RbTcF6 (space group Fm-3m) (+2% biaxial strain in the (110) plane) was studied in BEEF-vdW, where its strain energy per atom equals 0.606 meV/atom and its ⟨σ_∥⟩ (tension positive) equals 0.310 GPa.
Within CHGNet 0.3.0 (machine-learned potential), ScAlN2 (space group R3m) (-1% equibiaxial strain in (11-20)) is found to have a strain energy per atom of 1.840 meV/atom and a ⟨σ_∥⟩ (tension positive) of -2.191 GPa.
rutile SnO2 (space group P42/mnm) (+3.6% biaxial strain in the (110) plane) was studied in PET-OMAD-S (machine-learned potential), where its strain energy per atom equals 43.16 meV/atom and its ⟨σ_∥⟩ (tension positive) equals 14.62 GPa.
epsilon-Cu3Sn (space group Pmmn) (-1.2% equibiaxial strain in (010)) was studied in MACE-MPA-0 (machine-learned potential), where its strain energy per atom equals 1.936 meV/atom and its ⟨σ_∥⟩ (tension positive) equals -1.788 GPa.
HfZrNiS4 (space group Cm) (under biaxial strain of +2% in the (001) plane, other dimensions fixed) was studied in PBEsol, where its strain energy per atom equals 8.841 meV/atom and its ⟨σ_∥⟩ (tension positive) equals 3.665 GPa.
AgAlS2 (space group P3m1) (-0.8% equibiaxial strain in (11-20)) was studied in PBEsol, where its strain energy per atom equals 1.309 meV/atom and its ⟨σ_∥⟩ (tension positive) equals -1.444 GPa.
Within PBEsol+D3, Cu2SiS3 (space group Imm2) (-2.25% biaxial strain in the (010) plane) is found to have a strain energy per atom of 9.235 meV/atom and a ⟨σ_∥⟩ (tension positive) of -3.932 GPa.
Hg4Zn3Se2Te5 (space group R3m) (+1.6% equibiaxial strain in (11-20)) was studied in PET-OMAD-S (machine-learned potential), where its strain energy per atom equals 3.668 meV/atom and its ⟨σ_∥⟩ (tension positive) equals 1.206 GPa.
Within PET-MAD-S 1.6+D3(BJ) (machine-learned potential), Mg3Zn2O5 (space group I4/mmm) (+1.8% shear strain between [001] and [100]) is found to have a strain energy per atom of 1.166 meV/atom and a shearing stress of 2.205 GPa.
wurtzite BN (-1.2% axial strain in the [1-100] direction) was studied in GFN1-xTB (tight binding), where its strain energy per atom equals 2.351 meV/atom and its σ (uniaxial, tension positive) equals -10.69 GPa.
Within PBEsol, cubic antiperovskite Sr3SnO (+0.8% axial strain in the [001] direction) is found to have a strain energy per atom of 0.441 meV/atom and a σ (uniaxial, tension positive) of 0.671 GPa.
GaAlP2 (space group R3m) (+1.5% biaxial strain in the (0001) plane, other dimensions held) was studied in PET-OMAD-S (machine-learned potential), where its strain energy per atom equals 5.497 meV/atom and its ⟨σ_∥⟩ (tension positive) equals 2.811 GPa.
Within SevenNet-0 (machine-learned potential), LiBiS2 (space group R-3m) (+0.75% biaxial strain in the (0001) plane) is found to have a strain energy per atom of 0.651 meV/atom and a ⟨σ_∥⟩ (tension positive) of 0.638 GPa.
Within r2SCAN, Cd3ZnSeTe3 (space group R3m) (-1.5% equibiaxial strain in (10-10)) is found to have a strain energy per atom of 3.215 meV/atom and a ⟨σ_∥⟩ (tension positive) of -1.081 GPa.
SrPbTeO6 (space group P312) (shear strain of +3% between the [0001] and [11-20] directions) was studied in PBEsol, where its strain energy per atom equals 1.494 meV/atom and its shearing stress equals 1.029 GPa.
Within PBEsol, wurtzite BP (space group P63mc) (+3% uniaxial strain along [11-20], other dimensions held) is found to have a strain energy per atom of 12.48 meV/atom and a σ (uniaxial, tension positive) of 11.37 GPa.
CuSn4 (space group Ccce) (+2% [010] uniaxial strain, lateral dimensions fixed) was studied in PBEsol (remark: doubtful), where its strain energy per atom equals 3.036 meV/atom.
Si6CSn2Ge3 (space group C2) (+1.6% equibiaxial strain in (001)) was studied in r2SCAN, where its strain energy per atom equals 5.857 meV/atom and its ⟨σ_∥⟩ (tension positive) equals 2.771 GPa.
Ga4Sb3P (space group P-43m) (-1.5% axial strain in the [111] direction) was studied in CHGNet 0.3.0 (machine-learned potential), where its strain energy per atom equals 0.638 meV/atom and its σ (uniaxial, tension positive) equals -0.492 GPa.
Within r2SCAN+D3(BJ), WMo2S2Se4 (space group Cm) (+2.4% [010] uniaxial strain, lateral dimensions fixed) is found to have a strain energy per atom of 6.871 meV/atom and a σ (uniaxial, tension positive) of 4.529 GPa.
Sc2S2Se (space group Immm) (+1% axial strain in the [001] direction) was studied in PBEsol, where its strain energy per atom equals 0.367 meV/atom and its σ (uniaxial, tension positive) equals 0.643 GPa.
VRu2 (space group Immm) (-0.8% equibiaxial strain in (100)) was studied in MACE-MPA-0 (machine-learned potential), where its strain energy per atom equals 2.693 meV/atom and its ⟨σ_∥⟩ (tension positive) equals -3.958 GPa.
Within r2SCAN, In2PAs (space group R3m) (under biaxial strain of +3% in the (0001) plane, other dimensions fixed) is found to have a strain energy per atom of 21.56 meV/atom and a ⟨σ_∥⟩ (tension positive) of 3.956 GPa.
HgZnSTe (space group I2_12_12_1) (+0.75% axial strain in the [001] direction) was studied in PBEsol, where its strain energy per atom equals 0.155 meV/atom and its σ (uniaxial, tension positive) equals 0.256 GPa.